First-principles data

| crystal | space group | case | experimental value | functional | remark | result |
|---|---|---|---|---|---|---|
| BiCsSTe | R3m | - | - | evGW@r2SCAN | - | calculated E_gap 2.17 eV |
| Pd6Au2Mg3Cd | I4mm | - | - | rev-vdW-DF2 | doubtful: it includes the strain energy of another functional's geometry | formation energy per atom -0.49 eV atom⁻¹ |
| SnTi₂ | I4/mmm | [001], [100] shear strain component = +2.4% | - | PET-OMAD-S (machine-learned potential) | - | elastic strain energy 2.898 meV/atom; shear stress 2.159 GPa |
| GeSi₄Sn₃ | Pmm2 | pressurized to 1 GPa | - | r2SCAN | doubtful: the gap is so narrow that the bands may be crossed or inverted | calculated E_gap 0.06 eV |
| AcBrS | P4/nmm | -1.2% [001] uniaxial strain | - | PBEsol | - | minimum optical phonon frequency ω_min at the Γ point (imaginary modes negative) 63.33 cm⁻¹; relative permittivity εr (electronic contribution, averaged over directions) 5.055; static refractive index n(0) averaged over directions 2.248; birefringence n∥ − n⊥ relative to the optic axis -0.102 |
| copper aluminum selenide | P4₂/m | (001) biaxial strain, ε = +2.25% | unstrained CuAlSe2 (chalcopyrite, I-42d): band gap = 2.67 eV | r2SCANh | - | calculated E_gap 3.58 eV |
| HfN₃W₂ | R32 | - | - | PET-MAD-S 1.6 (machine-learned potential) | - | mean atomic volume 10.6 Å³ per atom |
| SrHg | Pm-3m | - | - | LDA | - | electronic density of states near the Fermi level (within about 0.4 eV) 0.653 states/eV per atom |